Computed values

Calculations on Cu4MnNiGe2S8 (Amm2) with TM yield a density of states within about 0.4 eV of the Fermi level of 0.357 states/eV per atom, a spin polarisation near the Fermi level of 1.02 % and a largest spin moment on one atom of 4.076 μB.
Calculations on Ta2Sn2S7Se (P3m1) (at 0.5 GPa) with r2SCAN+D3(BJ) yield a density of states within about 0.4 eV of the Fermi level of 0.300 states/eV per atom.
Calculations on BaNbN$_{2}$O$_{8}$ (P-3m1) with PBEsol yield a density of states within about 0.4 eV of the Fermi level of 0.208 states/eV per atom.
With PBEsol, we obtain for Sc$_{6}$IrCo$_{5}$ (Cmmm) (+4.5% strain along [001], no Poisson relaxation) a density of states within about 0.4 eV of the Fermi level of 0.530 states/eV per atom, a spin polarisation near the Fermi level of 4.69 %, a largest spin moment on one atom of 0.430 μB and a uniaxial stress, positive in tension of 8.237 GPa.
Calculations on WO$_{2}$ (Pbcn) with AM05 yield a density of states within about 0.4 eV of the Fermi level of 0.308 states/eV per atom.
With r2SCAN, we obtain for BaSrMg2Ag2 (Cmcm) a density of states within about 0.4 eV of the Fermi level of 0.635 states/eV per atom and an energy relative to the Fmm2 order of 0.143 meV/atom.
Calculations on AuGeSb (P2$_{1}$3) with PBEsol yield a density of states within about 0.4 eV of the Fermi level of 0.373 states/eV per atom.
With WC, we obtain for ordered Ba$_{2.5}$Sr$_{0.5}$LaCd$_{4}$ (I4/mmm) a density of states within about 0.4 eV of the Fermi level of 0.823 states/eV per atom.